First-principles data

Task: estimate the r²SCAN+rVV10 result for sphalerite-type AlN with Be and Ge occupying 8.33% and 8.33% of the cation sublattice, respectively (fully relaxed, single Al₄₀Be₄Ge₄N₄₈ SQS) (remark: not checked against measurements).
Answer: relative energy (wurtzite phase = 0) 20.5 meV per formula unit

Q: What does HSE06 on r²SCAN+rVV10 geometries give for sphalerite-type AlN with Li and Ti occupying 8.33% and 16.7% of the cation sublattice, respectively (fully relaxed, single Al₃₆Ti₈Li₄N₄₈ SQS) (remark: not checked against measurements)?
A: The relative energy (wurtzite phase = 0) is 108.8 meV per formula unit.

Q: What does DFT (LDA) give for vacancy-compensated Hf-doped Zn₀.₆₇Mg₀.₃₃O in the layered hexagonal phase, kept flat, with 4.17% Hf and 4.17% vacancies per cation site (fully relaxed, single Zn₂₈Mg₁₆Hf₂O₄₈ SQS) (remark: not checked against measurements)?
A: The relative energy (wurtzite phase = 0) is 17.8 meV per formula unit.

Task: estimate the HSE06 on r²SCAN+rVV10 geometries result for (Zn, Ge)-codoped GaN in the rocksalt structure (8.33% and 8.33% of cation sites, respectively) (fully relaxed, single Ga₄₀Zn₄Ge₄N₄₈ SQS) (remark: the same calculation in r2SCAN+rVV10 missed its lab check).
Answer: relative energy (wurtzite phase = 0) 897.1 meV per formula unit